Formula, Symmetry, Functional, Remark, net magnetization [μ_B/atom]
Ca2O4Re, Pbca, HSE06, -, 0.0
SrCu4O3, P-1, r2SCAN, -, 0.0
KLi3O4Th, Pnma, r2SCAN, -, 0.0
CrNTi, P4/nmm, r2SCAN, -, 0.0
LaMgN3Ni, P21/m, r2SCAN, the magnetic order is undecided, 0.2
SnWSe5, P3, r2SCAN+rVV10, -, 0.0
RbBi3S5, Pnma, r2SCAN+rVV10, -, 0.0
AgAsCo, P4/nmm, r2SCAN+rVV10, -, 0.2